| formula | space group | theory | result |
|---|---|---|---|
| Pd8Bi4S | Pmm2 | r²SCAN | Fermi-level density of states 0.50 per eV per atom |
| VCo3Ni4 | I4/mmm | r²SCAN | main component Vzz of the EFG tensor at V -0.17 ×10²¹ V/m²; ηQ(V) 0.00; unsigned quadrupole coupling constant (QCC) of V 0.210 MHz; highest V NQR frequency 0.045 MHz; main component Vzz of the EFG tensor at Ni 1.28 ×10²¹ V/m²; ηQ(Ni) 0.94 |